{"compound": "clean Ir(111) surface", "system": "surface Ir atom (bonded to 9 Ir, and to Cl of the adsorbate; level with the adsorbate-free surface's top heavy atom; one of 3 alike) beside the adsorbed product of the step MoO2Cl2 → MoO2Cl* + Cl*, surface coverage 0.98 nm⁻²", "method": "RPBE ΔSCF on r2SCAN+rVV10 geometries", "remark": "its lab check passed, but had no case like this; the product may have lower forms", "Ir 4f7/2 BE (vs. EF, one-point calibration to experiment) [eV]": 60.45, "Ir 4f7/2 chemical shift referenced to the substrate's own Ir 4f7/2 line [eV]": -0.35}